Relaxed structures from a DFT study of Ir(CH2CHCH2) adsorbed on Si-terminated IrSi(011) (axes b < a < c) precovered with 2.5 Cl per nm²

They can include metastable forms and reference structures, such as a clean host or a free molecule. Learned potentials proposed many of the starting structures, and made any amorphous part.

A slab (C3Cl4H5Ir49Si48), relaxed in rev-vdW-DF2 with the first 48 atoms held:
109
Lattice="13.176 0 0 -5.5698 11.9409 0 0 0 25" pbc="T T F"
Si 6.923 2.416 6
Si -0.296 2.818 6
Si 2.237 5.401 6
Si 8.194 5.803 6
Si -2.449 8.386 6
Si 3.507 8.788 6
Si 6.04 11.371 6
Si -1.179 11.774 6
Ir 0.398 0.6 6.788
Ir 4.62 2.107 6.788
Ir 8.888 3.585 6.788
Ir -0.066 5.092 6.788
Ir 4.201 6.571 6.788
Ir 8.423 8.078 6.788
Ir -0.485 9.556 6.788
Ir 3.737 11.063 6.788
Ir 6.696 0.194 7.05
Ir 10.963 1.672 7.05
Ir 2.009 3.179 7.05
Ir 6.277 4.657 7.05
Ir -2.677 6.164 7.05
Ir 1.59 7.643 7.05
Ir 5.812 9.15 7.05
Ir -3.096 10.628 7.05
Si 2.703 0.961 7.837
Si 8.66 1.364 7.837
Si 11.193 3.947 7.837
Si 3.973 4.349 7.837
Si 6.506 6.932 7.837
Si -0.713 7.334 7.837
Si 1.82 9.917 7.837
Si 7.777 10.319 7.837
Si 12.434 0.724 8.916
Si 5.215 1.126 8.916
Si 7.747 3.709 8.916
Si 0.528 4.111 8.916
Si 3.061 6.694 8.916
Si 9.018 7.096 8.916
Si -1.625 9.68 8.916
Si 4.331 10.082 8.916
Ir 10.131 0.415 9.704
Ir 1.222 1.894 9.704
Ir 5.444 3.401 9.704
Ir 9.712 4.879 9.704
Ir 0.758 6.386 9.704
Ir 5.025 7.864 9.704
Ir -3.929 9.371 9.704
Ir 0.339 10.849 9.704
Ir 7.516 1.496 9.891
Ir -1.373 2.978 9.899
Ir 2.847 4.504 9.925
Ir 7.118 5.963 9.889
Ir -1.854 7.474 9.903
Ir 2.418 8.923 9.91
Ir 6.636 10.461 9.915
Ir -2.256 11.922 9.886
Si 3.515 2.265 10.726
Si 9.502 2.645 10.716
Si -1.189 5.261 10.74
Si 4.842 5.633 10.734
Si 0.126 8.625 10.741
Si 2.634 11.207 10.747
Si -4.543 11.6 10.723
Si 7.304 8.255 10.75
Si 3.878 8.109 11.79
Si 0.099 2.133 11.889
Si 6.091 2.498 11.908
Si 8.588 5.118 11.873
Si 1.397 5.467 11.857
Si -3.259 8.491 11.927
Si -0.743 11.075 11.92
Si 5.197 11.47 11.915
Ir 6.881 0.28 12.515
Ir 10.964 1.858 12.526
Ir 2.152 3.234 12.541
Ir 6.264 4.842 12.533
Ir -3.083 10.817 12.539
Ir -2.542 6.257 12.581
Ir 5.941 9.262 12.56
Ir 8.343 2.855 12.745
Ir 3.589 5.795 12.723
Ir 1.597 7.799 12.657
Ir 7.465 11.807 12.741
Ir 4.2 1.336 12.755
Ir -0.505 4.33 12.797
Ir 7.995 7.313 12.764
Ir -0.99 8.85 12.769
Ir 3.293 10.319 12.865
Si 1.843 1.035 13.411
Si 10.319 4.017 13.403
Si -0.296 6.607 13.44
Si 9.07 0.674 13.618
Si 4.391 3.623 13.591
Si 5.789 6.918 13.582
Si 8.174 9.6 13.585
Si 0.963 10.036 13.648
Ir 3.941 8.036 14.277
Cl 9.224 0.779 15.697
Cl 4.53 3.582 15.679
Cl 8.323 9.581 15.675
Cl 0.614 10.229 15.704
C 4.272 9.296 16.042
C 3.141 7.154 16.097
H 5.192 9.881 16.082
H 3.168 6.068 16.203
H 2.157 7.62 16.21
H 3.348 9.863 16.179
C 4.307 7.918 16.408
H 5.238 7.433 16.712

A slab (C3Cl4H5Ir49Si48), relaxed in rev-vdW-DF2 with the first 48 atoms held:
109
Lattice="13.176 0 0 -5.5698 11.9409 0 0 0 25" pbc="T T F"
Si 6.923 2.416 6
Si -0.296 2.818 6
Si 2.237 5.401 6
Si 8.194 5.803 6
Si -2.449 8.386 6
Si 3.507 8.788 6
Si 6.04 11.371 6
Si -1.179 11.774 6
Ir 0.398 0.6 6.788
Ir 4.62 2.107 6.788
Ir 8.888 3.585 6.788
Ir -0.066 5.092 6.788
Ir 4.201 6.571 6.788
Ir 8.423 8.078 6.788
Ir -0.485 9.556 6.788
Ir 3.737 11.063 6.788
Ir 6.696 0.194 7.05
Ir 10.963 1.672 7.05
Ir 2.009 3.179 7.05
Ir 6.277 4.657 7.05
Ir -2.677 6.164 7.05
Ir 1.59 7.643 7.05
Ir 5.812 9.15 7.05
Ir -3.096 10.628 7.05
Si 2.703 0.961 7.837
Si 8.66 1.364 7.837
Si 11.193 3.947 7.837
Si 3.973 4.349 7.837
Si 6.506 6.932 7.837
Si -0.713 7.334 7.837
Si 1.82 9.917 7.837
Si 7.777 10.319 7.837
Si 12.434 0.724 8.916
Si 5.215 1.126 8.916
Si 7.747 3.709 8.916
Si 0.528 4.111 8.916
Si 3.061 6.694 8.916
Si 9.018 7.096 8.916
Si -1.625 9.68 8.916
Si 4.331 10.082 8.916
Ir 10.131 0.415 9.704
Ir 1.222 1.894 9.704
Ir 5.444 3.401 9.704
Ir 9.712 4.879 9.704
Ir 0.758 6.386 9.704
Ir 5.025 7.864 9.704
Ir -3.929 9.371 9.704
Ir 0.339 10.849 9.704
Ir 7.513 1.503 9.887
Ir -1.366 2.992 9.924
Ir 2.824 4.472 9.916
Ir 7.109 5.949 9.886
Ir -1.852 7.479 9.886
Ir 2.428 8.945 9.914
Ir 6.637 10.458 9.911
Ir -2.255 11.926 9.883
Si 3.516 2.263 10.74
Si 9.497 2.653 10.723
Si -1.187 5.276 10.736
Si 4.801 5.632 10.745
Si 7.319 8.234 10.727
Si 0.14 8.62 10.741
Si 2.612 11.238 10.727
Si -4.541 11.593 10.718
Si 1.463 5.446 11.797
Si 0.12 2.085 11.862
Si 6.098 2.511 11.92
Si 8.62 5.09 11.915
Si 3.92 8.084 11.881
Si -3.276 8.47 11.907
Si -0.736 11.084 11.923
Si 5.239 11.429 11.889
Ir 10.953 1.821 12.526
Ir 6.282 4.852 12.522
Ir -2.506 6.235 12.53
Ir 1.622 7.811 12.544
Ir 5.971 9.215 12.547
Ir -3.067 10.807 12.521
Ir 6.856 0.287 12.551
Ir 2.138 3.242 12.669
Ir -0.51 4.213 12.73
Ir 3.29 10.271 12.749
Ir 4.185 1.348 12.769
Ir 8.365 2.875 12.752
Ir 8.002 7.295 12.755
Ir -1.016 8.844 12.75
Ir 7.485 11.787 12.753
Ir 3.701 5.842 12.878
Si 9.09 0.623 13.409
Si 1.853 1.003 13.438
Si 5.682 7.016 13.438
Si 4.438 3.61 13.642
Si 10.357 4.017 13.584
Si -0.426 6.684 13.576
Si 8.214 9.578 13.589
Si 0.982 9.966 13.587
Ir 1.369 5.489 14.283
Cl 4.789 3.406 15.7
Cl 10.262 4.119 15.672
Cl 8.428 9.515 15.662
Cl 0.89 10.083 15.677
C 2.431 6.328 16.012
H 2.591 7.407 16.03
C 0.92 4.434 16.133
H 3.324 5.712 16.149
H 1.741 3.718 16.243
H -0.084 4.029 16.269
C 1.162 5.814 16.412
H 0.352 6.479 16.721

A slab (C3Cl4H5Ir49Si48), relaxed in rev-vdW-DF2 with the first 48 atoms held:
109
Lattice="13.176 0 0 -5.5698 11.9409 0 0 0 25" pbc="T T F"
Si 6.923 2.416 6
Si -0.296 2.818 6
Si 2.237 5.401 6
Si 8.194 5.803 6
Si -2.449 8.386 6
Si 3.507 8.788 6
Si 6.04 11.371 6
Si -1.179 11.774 6
Ir 0.398 0.6 6.788
Ir 4.62 2.107 6.788
Ir 8.888 3.585 6.788
Ir -0.066 5.092 6.788
Ir 4.201 6.571 6.788
Ir 8.423 8.078 6.788
Ir -0.485 9.556 6.788
Ir 3.737 11.063 6.788
Ir 6.696 0.194 7.05
Ir 10.963 1.672 7.05
Ir 2.009 3.179 7.05
Ir 6.277 4.657 7.05
Ir -2.677 6.164 7.05
Ir 1.59 7.643 7.05
Ir 5.812 9.15 7.05
Ir -3.096 10.628 7.05
Si 2.703 0.961 7.837
Si 8.66 1.364 7.837
Si 11.193 3.947 7.837
Si 3.973 4.349 7.837
Si 6.506 6.932 7.837
Si -0.713 7.334 7.837
Si 1.82 9.917 7.837
Si 7.777 10.319 7.837
Si 12.434 0.724 8.916
Si 5.215 1.126 8.916
Si 7.747 3.709 8.916
Si 0.528 4.111 8.916
Si 3.061 6.694 8.916
Si 9.018 7.096 8.916
Si -1.625 9.68 8.916
Si 4.331 10.082 8.916
Ir 10.131 0.415 9.704
Ir 1.222 1.894 9.704
Ir 5.444 3.401 9.704
Ir 9.712 4.879 9.704
Ir 0.758 6.386 9.704
Ir 5.025 7.864 9.704
Ir -3.929 9.371 9.704
Ir 0.339 10.849 9.704
Ir 7.519 1.506 9.878
Ir 11.795 2.957 9.9
Ir 2.825 4.486 9.879
Ir 7.115 5.95 9.905
Ir -1.855 7.471 9.896
Ir 2.429 8.933 9.889
Ir 6.631 10.455 9.879
Ir -2.266 11.92 9.907
Si 3.502 2.268 10.707
Si 9.51 2.637 10.741
Si -1.183 5.247 10.717
Si 4.816 5.628 10.721
Si 7.311 8.236 10.703
Si 0.129 8.612 10.727
Si 2.647 11.219 10.668
Si -4.568 11.604 10.727
Si 0.102 2.082 11.916
Si 6.108 2.462 11.86
Si 8.606 5.053 11.921
Si 1.394 5.465 11.926
Si 3.917 8.04 11.904
Si -3.259 8.424 11.886
Si -0.82 11.025 11.894
Si 5.215 11.44 11.89
Ir 6.777 0.22 12.38
Ir 2.142 3.245 12.497
Ir 6.263 4.797 12.546
Ir -2.53 6.21 12.513
Ir 1.579 7.797 12.511
Ir 5.951 9.215 12.489
Ir -3.128 10.766 12.544
Ir 10.948 1.824 12.583
Ir 4.143 1.296 12.743
Ir -0.534 4.281 12.736
Ir 3.666 5.826 12.745
Ir 7.957 7.255 12.734
Ir 3.277 10.249 12.705
Ir 8.343 2.824 12.752
Ir -1.023 8.789 12.773
Ir 7.468 11.803 12.761
Si 4.376 3.582 13.396
Si 8.169 9.543 13.403
Si 9.113 0.596 13.523
Si 0.97 9.923 13.511
Si 1.844 1.02 13.589
Si 10.339 3.992 13.613
Si -0.313 6.558 13.6
Si 5.649 6.983 13.577
Ir 1.893 11.652 14.896
Cl 1.714 1.196 15.665
Cl 10.154 4.132 15.686
Cl -0.05 6.535 15.669
Cl 5.496 7.18 15.653
H 3.41 9.862 16.53
C 2.467 10.408 16.595
C 6.828 0.57 16.729
H 6.837 1.66 16.809
H 1.587 9.791 16.806
H 5.865 0.101 16.962
C 2.478 11.783 16.954
H 8.989 0.367 17.132

A slab (C3Cl4H5Ir49Si48), relaxed in rev-vdW-DF2 with the first 48 atoms held:
109
Lattice="13.176 0 0 -5.5698 11.9409 0 0 0 25" pbc="T T F"
Si 6.923 2.416 6
Si -0.296 2.818 6
Si 2.237 5.401 6
Si 8.194 5.803 6
Si -2.449 8.386 6
Si 3.507 8.788 6
Si 6.04 11.371 6
Si -1.179 11.774 6
Ir 0.398 0.6 6.788
Ir 4.62 2.107 6.788
Ir 8.888 3.585 6.788
Ir -0.066 5.092 6.788
Ir 4.201 6.571 6.788
Ir 8.423 8.078 6.788
Ir -0.485 9.556 6.788
Ir 3.737 11.063 6.788
Ir 6.696 0.194 7.05
Ir 10.963 1.672 7.05
Ir 2.009 3.179 7.05
Ir 6.277 4.657 7.05
Ir -2.677 6.164 7.05
Ir 1.59 7.643 7.05
Ir 5.812 9.15 7.05
Ir -3.096 10.628 7.05
Si 2.703 0.961 7.837
Si 8.66 1.364 7.837
Si 11.193 3.947 7.837
Si 3.973 4.349 7.837
Si 6.506 6.932 7.837
Si -0.713 7.334 7.837
Si 1.82 9.917 7.837
Si 7.777 10.319 7.837
Si 12.434 0.724 8.916
Si 5.215 1.126 8.916
Si 7.747 3.709 8.916
Si 0.528 4.111 8.916
Si 3.061 6.694 8.916
Si 9.018 7.096 8.916
Si -1.625 9.68 8.916
Si 4.331 10.082 8.916
Ir 10.131 0.415 9.704
Ir 1.222 1.894 9.704
Ir 5.444 3.401 9.704
Ir 9.712 4.879 9.704
Ir 0.758 6.386 9.704
Ir 5.025 7.864 9.704
Ir -3.929 9.371 9.704
Ir 0.339 10.849 9.704
Ir 7.511 1.501 9.887
Ir -1.365 2.993 9.911
Ir 2.824 4.475 9.917
Ir 7.115 5.958 9.893
Ir -1.848 7.478 9.892
Ir 2.425 8.94 9.907
Ir 6.641 10.466 9.913
Ir -2.256 11.928 9.9
Si 3.517 2.269 10.74
Si 9.501 2.645 10.724
Si -1.187 5.274 10.744
Si 4.806 5.633 10.741
Si 7.314 8.239 10.733
Si 2.615 11.235 10.733
Si -4.546 11.602 10.733
Si 0.145 8.618 10.753
Si 1.462 5.46 11.8
Si 0.126 2.107 11.856
Si 6.107 2.509 11.912
Si 8.633 5.1 11.923
Si 3.921 8.097 11.876
Si -3.232 8.458 11.872
Si -0.731 11.089 11.928
Si 5.217 11.473 11.932
Ir 6.874 0.289 12.542
Ir 10.963 1.857 12.514
Ir 6.298 4.85 12.518
Ir -2.499 6.239 12.548
Ir 1.634 7.82 12.559
Ir 5.961 9.238 12.566
Ir -3.068 10.805 12.566
Ir 8.367 2.863 12.745
Ir 2.15 3.258 12.667
Ir -0.501 4.228 12.742
Ir 3.299 10.287 12.741
Ir 4.195 1.351 12.767
Ir 8.007 7.306 12.787
Ir -0.998 8.855 12.768
Ir 7.487 11.832 12.784
Ir 3.712 5.847 12.87
Si 1.864 1.039 13.439
Si 5.681 7.018 13.426
Si 8.225 9.591 13.395
Si 9.089 0.64 13.599
Si 4.451 3.618 13.639
Si 10.356 4.009 13.597
Si -0.413 6.688 13.588
Si 1.004 9.986 13.597
Ir 1.388 5.499 14.293
Cl 9.322 0.555 15.664
Cl 4.808 3.412 15.695
Cl 10.273 4.175 15.68
Cl 0.873 10.066 15.684
C 2.455 6.341 16.016
H 2.617 7.42 16.032
C 0.942 4.448 16.142
H 3.347 5.723 16.148
H 1.762 3.731 16.252
H -0.062 4.045 16.28
C 1.187 5.828 16.421
H 0.379 6.495 16.73

A slab (C3Cl4H5Ir49Si48), relaxed in rev-vdW-DF2 with the first 48 atoms held:
109
Lattice="13.176 0 0 -5.5698 11.9409 0 0 0 25" pbc="T T F"
Si 6.923 2.416 6
Si -0.296 2.818 6
Si 2.237 5.401 6
Si 8.194 5.803 6
Si -2.449 8.386 6
Si 3.507 8.788 6
Si 6.04 11.371 6
Si -1.179 11.774 6
Ir 0.398 0.6 6.788
Ir 4.62 2.107 6.788
Ir 8.888 3.585 6.788
Ir -0.066 5.092 6.788
Ir 4.201 6.571 6.788
Ir 8.423 8.078 6.788
Ir -0.485 9.556 6.788
Ir 3.737 11.063 6.788
Ir 6.696 0.194 7.05
Ir 10.963 1.672 7.05
Ir 2.009 3.179 7.05
Ir 6.277 4.657 7.05
Ir -2.677 6.164 7.05
Ir 1.59 7.643 7.05
Ir 5.812 9.15 7.05
Ir -3.096 10.628 7.05
Si 2.703 0.961 7.837
Si 8.66 1.364 7.837
Si 11.193 3.947 7.837
Si 3.973 4.349 7.837
Si 6.506 6.932 7.837
Si -0.713 7.334 7.837
Si 1.82 9.917 7.837
Si 7.777 10.319 7.837
Si 12.434 0.724 8.916
Si 5.215 1.126 8.916
Si 7.747 3.709 8.916
Si 0.528 4.111 8.916
Si 3.061 6.694 8.916
Si 9.018 7.096 8.916
Si -1.625 9.68 8.916
Si 4.331 10.082 8.916
Ir 10.131 0.415 9.704
Ir 1.222 1.894 9.704
Ir 5.444 3.401 9.704
Ir 9.712 4.879 9.704
Ir 0.758 6.386 9.704
Ir 5.025 7.864 9.704
Ir -3.929 9.371 9.704
Ir 0.339 10.849 9.704
Ir 7.512 1.504 9.891
Ir -1.36 2.998 9.908
Ir 2.824 4.479 9.904
Ir 7.112 5.959 9.894
Ir -1.85 7.474 9.909
Ir 2.426 8.939 9.903
Ir 6.634 10.455 9.905
Ir -2.257 11.923 9.892
Si 3.508 2.267 10.729
Si 9.502 2.649 10.709
Si 4.804 5.632 10.742
Si 7.313 8.236 10.745
Si 0.146 8.618 10.742
Si 2.617 11.233 10.727
Si -4.553 11.604 10.721
Si -1.186 5.275 10.752
Si 1.454 5.451 11.805
Si 0.16 2.081 11.89
Si 6.093 2.505 11.92
Si 8.601 5.118 11.889
Si 3.926 8.086 11.875
Si -3.24 8.442 11.882
Si -0.739 11.076 11.919
Si 5.217 11.451 11.929
Ir 6.862 0.281 12.528
Ir 10.973 1.838 12.492
Ir 6.288 4.841 12.523
Ir 1.632 7.818 12.545
Ir -3.081 10.801 12.519
Ir 2.162 3.247 12.614
Ir -2.51 6.222 12.604
Ir 5.959 9.227 12.578
Ir 4.173 1.323 12.742
Ir 8.356 2.846 12.743
Ir -0.475 4.225 12.745
Ir 3.292 10.277 12.737
Ir 8.006 7.309 12.808
Ir -1.002 8.847 12.755
Ir 7.487 11.82 12.752
Ir 3.701 5.834 12.865
Si 10.351 3.986 13.402
Si 5.671 7.003 13.43
Si 8.229 9.602 13.404
Si 9.082 0.626 13.582
Si 1.873 1.01 13.622
Si 4.419 3.593 13.635
Si -0.387 6.694 13.575
Si 0.999 9.981 13.591
Ir 1.393 5.507 14.315
Cl 9.336 0.608 15.649
Cl 1.759 1 15.708
Cl 4.813 3.397 15.68
Cl 0.87 10.065 15.676
C 2.504 6.327 16.018
H 2.734 7.394 16.008
C 0.871 4.54 16.181
H 3.354 5.656 16.175
H 1.635 3.768 16.316
H -0.157 4.202 16.327
C 1.202 5.91 16.425
H 0.441 6.639 16.712
